DFT results

Q: What does LDA on r2SCAN+rVV10 geometries give for a free-standing (011) film of 8 cation layers cut from polar orthorhombic (Pca21) HfO2 (polar axis c, with 3 H2O taken up on each face per 37 Å² cell) (remark: not checked against measurements; includes the effect of the field from its faces' net charge)?
A: The slab energy in excess of the bulk crystal and free H2O at 0 K, divided by the total area of both surfaces is -0.342 J/m^2 and the relative energy ΔE taking the bulk m-phase (P21/c) and isolated H2O at 0 K as zero is -50.5 meV per cation.

Task: estimate the LDA on r2SCAN+rVV10 geometries result for a substrate-free ZrO2 film with a thickness of 5 cation layers, cut parallel to the (111) plane of the polar Pca21 crystal (clean slab at +3% equibiaxial strain, polar axis along [001]) (remark: not checked against measurements; includes the effect of the field from its faces' net charge).
Answer: slab excess energy over the equally strained bulk, divided by the combined area of both faces 1.478 J/m^2 and total energy minus that of the strain-free bulk P21/c structure 584.9 meV per cation

Task: estimate the PBEsol on r2SCAN+rVV10 geometries result for a substrate-free Hf0.5Zr0.5O2 film with a thickness of 6 cation layers, cut parallel to the (001) plane of the polar Pca21 crystal (polar axis c, Hf and Zr in alternate planes, at +3% biaxial strain, with 1 × (OH⁻ added on the positive face and H⁺ added on the negative face) per 28 Å² cell) (remark: not checked against measurements; includes the effect of the field from its faces' net charge).
Answer: excess energy per surface area (mean of both faces, relative to the equally strained crystal and free H2O at 0 K) 1.149 J/m² and energy relative to the bulk monoclinic (P21/c) phase without strain and free H2O at 0 K 474.2 meV per cation